We ran r²SCAN on the Al2CoHf (001) surface (space group Cmcm) (9.9 Å film) and found that its work function Φ is 3.96 eV. We ran r2SCAN+rVV10 on the Nb3TiC2As2 (11-20) surface (space group P3m1) (6.5 Å film) and found that its work function Φ is 4.26 eV. When the PtTa (110) surface (space group P4/nmm) (9.4 Å film) is calculated with DFT-LDA, the work function Φ is 4.65 eV. We ran DFT-LDA on the (100) surface of SrYSb (space group I4/mmm) (9.5 Å film) and found that its work function Φ is 2.29 eV. We ran DFT-LDA on the Ag3Au2 (10-11) surface (space group R-3m) (9.9 Å film) and found that its work function Φ is 4.99 eV. When the GaAgSr2 (110) surface (space group P4/mmm) (10.8 Å film) is calculated with HSE, the work function Φ is 2.66 eV. When the TeSe (001) surface (space group P212121) (11.0 Å film) is calculated with DFT-LDA (remark: doubtful), the work function Φ is 4.86 eV. We ran r²SCAN on the HfCoFeSi2 (100) surface (space group I-4m2) (3.8 Å film) and found that its work function Φ is 4.23 eV. We ran r2SCAN+SOC on the Cu3Rh3Ir (0001) surface (space group P63/m) (4.3 Å film) and found that its work function Φ is 5.07 eV. In experiments on Ga (Cmce), the work function is 4.35 eV (polycrystal, 273 K, photoemission). We ran r²SCAN on the Ga (010) surface (space group Cmcm) (12.0 Å film) and found that its work function Φ is 4.48 eV. We ran HSE on the Ru3Cr (100) surface (space group Imm2) (4.0 Å film) and found that its work function Φ is 4.27 eV. We ran HSE on the GaNiTa (10-10) surface (space group P-62m) (10.9 Å film) and found that its work function Φ is 4.30 eV.